DFT results

Cr2TeO6 (001) (space group P4_2/mnm, no. 136), 4.6 Å thick film by r2SCAN+rVV10 (remark: doubtful: it includes the strain energy of another functional's geometry) → surface energy σ 2.3 J/m^2
SrAgCrTe3 (001) (space group P2_1/m, no. 11), 9.4 Å thick film by PBEsol+SOC (remark: doubtful: it includes the strain energy of another functional's geometry) → surface energy σ 0.4 J/m^2